Task: estimate the r2SCAN+rVV10 result for cleavage fracture on (0001) planes in PtSe$_2$ in P$\bar{3}$m1 (1T polytype, cut between atomic planes 2.70 Å apart, with Se outermost on both sides).
Answer: longitudinal elastic constant normal to the plane 20 GPa